{"compound": "xenon", "space_group": "Im3̄m, No. 229", "system": "pressure: 4 GPa", "method": "r2SCAN+D3(BJ)", "H − H_fcc [meV/atom]": 26.67}
{"compound": "C₂H₈ClN₅O", "space_group": "P1̄, No. 2", "system": "uniaxial [001] strain of -3%", "method": "TASK", "computed minimum vertical band gap [eV]": 5.419}
{"compound": "LiZrCoSi", "space_group": "F4̄3m, No. 216", "method": "PBEsol", "direction-averaged hole mass mh (harmonic mean) [mₑ]": 1.238, "G_Hill [GPa]": 91.22, "aggregate Young's modulus Y (VRH) [GPa]": 228.1, "C11 [GPa]": 259.2, "C12 [GPa]": 98.77}
{"compound": "Mg2CdSn3O6", "space_group": "Cm", "method": "HSE06", "computed electronic band gap [eV]": 2.43}
{"compound": "ZnHgAs₂P₂", "space_group": "C2, No. 5", "system": "ordered C2 structure with 83% unlike-atom pairs", "method": "HSE06", "remark": "doubtful", "computed electronic band gap [eV]": 0.52}
{"compound": "Sc2Ti2O7", "space_group": "Fd-3m", "method": "N12", "volume per atom [Å³/atom]": 10.5}
{"compound": "Ba₂Ag₄In₃Ga", "space_group": "P4̄m2, No. 115", "system": "uniaxial [110] strain of +0.5%", "method": "PBEsol", "computed electronic band gap [eV]": 0.00}
{"compound": "HgMg₂S₃", "space_group": "P3m1, No. 156", "method": "PET-OMat-S (machine-learned potential)", "heat of formation [eV/atom]": -0.98}